{"formula": "trigonal GaIn3TeSeS2", "sg": "P3m1", "case": "2/2 superlattice", "xc": "r²SCAN+D3(BJ)", "directionally averaged hole effective mass (harmonic mean) [m₀]": 0.334}
{"formula": "tetragonal Zr2SiGeO8", "sg": "I-4", "xc": "PBE", "remark": "doubtful", "directionally averaged hole effective mass (harmonic mean) [m₀]": 1.508}